Calculated properties

| crystal | space group | system | theory | remark | result |
|---|---|---|---|---|---|
| a-InGaZnO4 at a low density of 4.75 g/cm³ | - | O atom (neighbours Ga at 1.84 Å (which has 4 O), Zn at 1.89 Å (3 O), In at 2.09 Å (4 O); 2.82 Å from the defect) at an O vacancy (charge +2; the missing O was bonded to 1 In, 1 Ga and 1 Zn; nearest metals In at 2.3 Å, Zn at 2.4 Å, Ga at 2.7 Å, Zn at 2.9 Å and Zn at 3.5 Å) | DFT (r2SCAN) | such values missed their lab check; a learned potential made the glass; includes a lasting rearrangement of the glass | quadrupole coupling C_Q of ¹⁷O 5.50 MHz; field-gradient asymmetry η 0.15 |
| diamond cubic Si | Fd-3m | C on Si's site next to In on Si's site, in its lowest form at each charge | hybrid DFT (HSE06) | - | transition level above the valence band top at a hydrostatic volume change of -1.5% (0/-1) 0.080 eV; transition level above the valence band top at a hydrostatic volume change of +1.5% (0/-1) 0.092 eV; transition level above the valence band top at -2% biaxial strain in the (001) plane in the most favourable orientation (0/-1) 0.078 eV; transition level above the valence band top at +2% biaxial strain in the (001) plane in the most favourable orientation (0/-1) 0.005 eV; transition level above the valence band top at -1% strain under uniaxial stress along [110] in the most favourable orientation (0/-1) 0.071 eV; transition level above the valence band top at +1% strain under uniaxial stress along [110] in the most favourable orientation (0/-1) 0.069 eV |